According to r2SCAN, PtNiLa2Si4 [Amm2, No. 38] has a reflectance (450 nm) of 48 %, a reflectance (550 nm) of 52 %, a reflectance (633 nm) of 53 % and a reflectance (650 nm) of 54 %.